Simulation summary

[DFT (LDA)] cubic zinc-blende ZnO with 25% of the cations substituted by Na and 25% by Al, 0 GPa, Zn24Na12Al12O48 quasirandom supercell, single configuration (remark: not checked against measurements): lattice constant a = 4.527 Å
[DFT (r2SCAN)] sphalerite-type AlN with Dy occupying 25% of the cation sublattice, 0 GPa, Al36Dy12N48 quasirandom supercell, single configuration (remark: not checked against measurements): lattice constant a = 4.589 Å